Calculated properties

Crystal  System  Method  net atomic charge of titanium in the Hirshfeld scheme [e]  Hirshfeld charge of the silyl group [e]  Minimum q_Hirshfeld among the NMe₂ ligands [e]  Most positive Hirshfeld partial charge on a single N(CH3)2 ligand [e]  Hirshfeld atomic spin population of titanium  Integrated Hirshfeld spin density on the silyl group
gaseous Ti(SiH3)(NMe2)3⁻  doublet, anion of: tris(dimethylamido)(silyl)titanium  ωB97X-D3(BJ)  0.34  -0.41  -0.32  -0.29  0.89  0.03